Calculated properties

Task: estimate the PBEsol on HSE06 geometries result for phosphorus incorporated on the silicon sublattice complexed with a silicon vacancy defect in alpha-quartz SiO2 (charge 0, spin 1/2, about C1 symmetry, nucleus: O with 1 O at 1.33 Å, part of the defect and with the most spin).
Answer: ¹⁷O isotropic hyperfine coupling constant -17.8 MHz, ¹⁷O dipolar hyperfine coupling T (A∥ = a_iso + 2T) -111 MHz, eQV_zz/h at the ¹⁷O nucleus 18.9 MHz and spin-up minus spin-down electron count in the atom's Voronoi cell 0.672 electrons

Task: estimate the PBEsol on HSE06 geometries result for Ru on Hf's site in monoclinic HfO2 in P21/c (charge +1, spin 3/2, about C1 symmetry, nucleus: O with 1 Ru at 1.87 Å and 2 Hf at 2.13 to 2.20 Å, 1.87 Å from the atom with the most spin).
Answer: ¹⁷O isotropic hyperfine coupling constant -3.15 MHz, ¹⁷O dipolar hyperfine coupling T (A∥ = a_iso + 2T) 6.39 MHz, eQV_zz/h at the ¹⁷O nucleus -3.99 MHz and spin-up minus spin-down electron count in the atom's Voronoi cell 0.235 electrons